Crystal; Symmetry; Case; Theory; Remark; Surface energy [J/m2]
WMo2N3; P-6m2; (11-20) surface, 5.7 Å film; PBE; doubtful: it includes the strain energy of another functional's geometry; 1.81
rock-salt MgS; Fm-3m; (110) surface, 5.5 Å film; PW91; doubtful: it includes the strain energy of another functional's geometry; 1.04
SnGe2Te3; Cm, no. 8; (010) slab, thickness t = 4.3 Å; LDA; doubtful: it includes the strain energy of another functional's geometry; 0.35
matlockite-type SrFBr; -; (100) slab, thickness t = 8.4 Å; revPBE; doubtful: it includes the strain energy of another functional's geometry; 0.25
quartz-type germanium(IV) oxide; -; (0001) slab, thickness t = 9.5 Å; PBEsol; -; 0.94
VZn3; Pm-3m, no. 221; (111) slab, thickness t = 8.7 Å; SevenNet-0 (machine-learned potential); -; 1.13
HfTiC2; R-3m; (10-10) surface, 3.6 Å film; PBEsol; -; 3.15
wurtzite aluminium nitride; -; (10-10) slab, thickness t = 16.3 Å; r2SCAN; -; 2.42
hafnium(III) nitride; P6_3/mmc, no. 194; (10-10) slab, thickness t = 10.9 Å; PET-OMat-S (machine-learned potential); -; 1.54
PtNiGeSi; P21; (100) surface, 14.6 Å film; PET-OMat-S (machine-learned potential); -; 0.69
Ge3Si3C2; P3m1, no. 156; (11-20) slab, thickness t = 8.4 Å; PET-OMat-S (machine-learned potential); -; 0.35
CdZnSe2; R3m, no. 160; (11-20) slab, thickness t = 10.3 Å; PBE+D3(BJ); doubtful: it includes the strain energy of another functional's geometry; 0.47